Simulation summary

hexagonal Ta2CdC [P63/mmc] was studied in SG4, where its DOS within ~0.2 eV of E_F equals 0.314 states/eV per atom. Within GGA-PBEsol, rocksalt ZrO [Fm-3m] is found to have a DOS within ~0.2 eV of E_F of 0.446 states/eV per atom and an average electron speed at the Fermi level of 7.965 10⁵ m/s. Within GGA-PBEsol, trigonal ordered VS1.5Te0.5 [P3m1] is found to have a DOS within ~0.2 eV of E_F of 0.539 states/eV per atom, a degree of spin polarisation around E_F of 22.42 % and a largest single-site spin moment (m_max) of 1.237 μ_B. Within r²SCAN, hexagonal TaRhPt [P63/mmc] is found to have a DOS within ~0.2 eV of E_F of 0.592 states/eV per atom. Within rSCAN, NbCoCu4 [F-43m] is found to have a DOS within ~0.2 eV of E_F of 0.370 states/eV per atom. Within SG4, omega-Ti (uniaxial strain ∥ [1-100]: +2.4%) (remark: doubtful: the average over energy may be far from the value at the Fermi level itself, and can even change the other way) is found to have a DOS within ~0.2 eV of E_F of 0.989 states/eV per atom. Within vdW-DF2, orthorhombic Ta2PtPd [Amm2] is found to have a DOS within ~0.2 eV of E_F of 1.155 states/eV per atom and an average electron speed at the Fermi level of 3.208 10⁵ m/s. tetragonal Ge2C [I-4m2] was studied in GGA-PBEsol, where its DOS within ~0.2 eV of E_F equals 0.064 states/eV per atom. Within LDA, tetragonal LaAuAl5 [P4/mmm] is found to have a DOS within ~0.2 eV of E_F of 0.323 states/eV per atom. monoclinic Mn2Fe3 [C2/m] was studied in HSE, where its DOS within ~0.2 eV of E_F equals 0.299 states/eV per atom, its degree of spin polarisation around E_F equals -10.51 % and its largest single-site spin moment (m_max) equals 4.023 μ_B. Within HSE, orthorhombic ordered Ti0.75Zr0.25Ru [Pmmm] is found to have a DOS within ~0.2 eV of E_F of 0.173 states/eV per atom. tetragonal SrMgAgSn2 [I-4m2] (uniaxial strain ∥ [001]: +1.5%) was studied in HSE, where its DOS within ~0.2 eV of E_F equals 0.197 states/eV per atom, its E_strain equals 1.610 meV atom⁻¹ and its σ (uniaxial, tension positive) equals 1.227 GPa. Within LAK, trigonal Nb2C [P-3m1] (biaxial ε_∥ = +1.6%, (10-10) plane) is found to have a DOS within ~0.2 eV of E_F of 0.288 states/eV per atom, an average electron speed at the Fermi level of 3.686 10⁵ m/s, an E_strain of 8.036 meV atom⁻¹ and an average in-plane normal stress (+ tensile, − compressive) of 6.038 GPa. trigonal HfMoGaC [P-3m1] was studied in HSE, where its DOS within ~0.2 eV of E_F equals 0.275 states/eV per atom. Within TM, tetragonal Nb5Ag [P4/mmm] is found to have a DOS within ~0.2 eV of E_F of 1.033 states/eV per atom. tetragonal Ti3Mo2Al [P4/mmm] was studied in HSE, where its DOS within ~0.2 eV of E_F equals 0.689 states/eV per atom. RhSn2 [I4/mcm] (+2% biaxial strain in the (001) plane, other dimensions held) was studied in TM, where its DOS within ~0.2 eV of E_F equals 0.397 states/eV per atom, its E_strain equals 12.70 meV atom⁻¹ and its average in-plane normal stress (+ tensile, − compressive) equals 5.838 GPa. tetragonal Cd2OTe [I-42d] ((001)-plane biaxial strain: +3%, cell clamped out of plane) was studied in r2SCAN+rVV10, where its DOS within ~0.2 eV of E_F equals 0.149 states/eV per atom. Within HSE, monoclinic MgCdHgMnO4 [Cm] (remark: not the ground state) is found to have a DOS within ~0.2 eV of E_F of 0.067 states/eV per atom, a degree of spin polarisation around E_F of 77.55 % and a largest single-site spin moment (m_max) of 4.142 μ_B. Within r2SCAN+rVV10, rhombohedral Mg2Ni3Si [R-3m] is found to have a DOS within ~0.2 eV of E_F of 0.376 states/eV per atom. rhombohedral Pt [R-3m] was studied in optB88-vdW, where its DOS within ~0.2 eV of E_F equals 1.967 states/eV per atom and its average electron speed at the Fermi level equals 3.288 10⁵ m/s. Within HISS, tetragonal TiIrAgAl6 [P4mm] is found to have a DOS within ~0.2 eV of E_F of 0.298 states/eV per atom. tetragonal NiCo2Si3 [P4/mmm] was studied in GGA-PBEsol, where its DOS within ~0.2 eV of E_F equals 0.686 states/eV per atom. Within HSE12, Cu2Sb-type MnAlGe (biaxial ε_∥ = +2%, (110) plane) is found to have a DOS within ~0.2 eV of E_F of 0.287 states/eV per atom, a degree of spin polarisation around E_F of -8.12 % and a largest single-site spin moment (m_max) of 4.193 μ_B. In experiments on unstrained MnAlGe (Cu2Sb type, P4/nmm), the ordered moment is 1.7 μB (for Mn, M(I) site). VAg [P4/nmm] was studied in HSE, where its DOS within ~0.2 eV of E_F equals 0.635 states/eV per atom. orthorhombic Sr3Ga2SnSi [Imm2] (sheared by +2.25% between the [001] and [100] axes) was studied in HSE, where its DOS within ~0.2 eV of E_F equals 0.249 states/eV per atom, its E_strain equals 1.399 meV atom⁻¹ and its shear component of the stress tensor equals 0.682 GPa. Within LDA, tetragonal Sc2Se [P4/nmm] (at the lattice parameters of Sc2S) is found to have a DOS within ~0.2 eV of E_F of 0.917 states/eV per atom. Within r2SCAN+D3(BJ), tetragonal Hf3Se2 [I4/mmm] (uniaxial strain ∥ [110]: +1%) is found to have a DOS within ~0.2 eV of E_F of 0.296 states/eV per atom, an E_strain of 1.803 meV atom⁻¹ and a σ (uniaxial, tension positive) of 2.588 GPa. cubic MgZrPtAg [F-43m] was studied in TPSS, where its DOS within ~0.2 eV of E_F equals 0.705 states/eV per atom and its average electron speed at the Fermi level equals 4.134 10⁵ m/s. trigonal NbWSSe3 [P3m1] was studied in HSEsol, where its DOS within ~0.2 eV of E_F equals 0.399 states/eV per atom. hexagonal TaN [P-62m] was studied in SG4, where its DOS within ~0.2 eV of E_F equals 0.095 states/eV per atom. rhombohedral LaBiTiAlO6 [R3] was studied in TPSS, where its DOS within ~0.2 eV of E_F equals 0.129 states/eV per atom, its degree of spin polarisation around E_F equals 89.99 % and its largest single-site spin moment (m_max) equals 0.721 μ_B.